According to r2SCAN, Ti2Mo2Ge3Si5 in Amm2 has a density of 6.234 g cm⁻³, a mean nearest-neighbor separation of 2.632 Å, an a of 9.241 Å, a unit-cell parameter b of 4.610 Å, a unit-cell parameter c of 8.078 Å and a mean Ti-site bond distance (CN = 10) of 2.668 Å.

At the PET-OMAD-S (machine-learned potential) level, tripotassium phosphide in P6_3/mmc, no. 194 shows an elastic stiffness c44 of 5.19 GPa, a νH of 0.301, a polycrystalline P-wave velocity of 3.561 km/s, an aggregate shear-wave velocity VS of 1.900 km/s and a Debye temperature (elastic) of 194.8 K.